MgSe [P6₃mc] was studied in SevenNet-0 (machine-learned potential), where its volume equals 27.0 Å³/atom.
An isolated sheet of AlCl₃ (biaxially strained in plane by +2%) was studied in DFT (PBE), where its electron affinity equals 2.68 eV.
Within DFT (PBE), GeSi₅ [Pmma] (at 3 GPa) is found to have a lowest optical phonon at the zone centre (negative if imaginary) of 81.00 cm⁻¹.
Hf3TiSe8 [C2/m] was studied in TPSS (remark: doubtful: it includes the strain energy of another functional's geometry), where its formation energy equals -1.16 eV/atom.
AuAg₃ [Pmmn] (-2.4% axial strain in the [010] direction) was studied in DFT (PBE), where its density of states within about 0.2 eV of the Fermi level equals 0.250 states/eV per atom.
PdCoSi₄ [P4/mmm] was studied in PET-OMat-S (machine-learned potential), where its bulk modulus equals 132 GPa.
Within DFT (PBE), SnGe₉ [Imm2] (-3% biaxial strain in (100), no Poisson relaxation) is found to have a density of states within about 0.2 eV of the Fermi level of 0.025 states/eV per atom, an energy relative to the unstrained cell of 21.92 meV/atom and a mean in-plane stress, positive in tension of -4.944 GPa.
A sheet of HfZrTaS6 (+0.75% biaxial strain in its plane) was studied in DFT (PBEsol), where its calculated band gap equals 0.00 eV.
simple cubic Bi was studied in revPBE (remark: doubtful), where its mean Fermi velocity equals 16.02 10⁵ m/s.
Pb4SeSTe2 [P4/mmm] was studied in r²SCAN+rVV10, where its calculated band gap equals 0.20 eV.
MgSiO3 [Pbcn] (-1.2% biaxial strain in the (001) plane) was studied in PET-OMAD-S+D3(BJ) (machine-learned potential), where its energy relative to the unstrained cell equals 2.389 meV/atom and its mean in-plane stress, positive in tension equals -3.067 GPa.
MoIr [R-3m] was studied in MACE-MPA-0 (machine-learned potential), where its shear modulus (Hill average) equals 139.3 GPa, its Young's modulus (Hill average) equals 362.1 GPa, its elastic constant C11 equals 484.9 GPa, its elastic constant C12 equals 212.3 GPa, its elastic constant C13 equals 189.4 GPa and its elastic constant C33 equals 553.5 GPa.